| compound | symmetry | theory | DOS effective mass md* of the conduction band [m0] | effective density of states in the conduction band at 300 K [cm⁻³] | energy difference between the first and second conduction bands [eV] | effective mass (holes) [m0] | hole DOS effective mass [m0] | effective valence band density of states (300 K) [cm⁻³] |
|---|---|---|---|---|---|---|---|---|
| Sr4BiSbBr2 | P2/m | r²SCAN+rVV10 | 0.28 | 3.7e+18 | 0.07 | 1.2 | 1.5 | 4.6e+19 |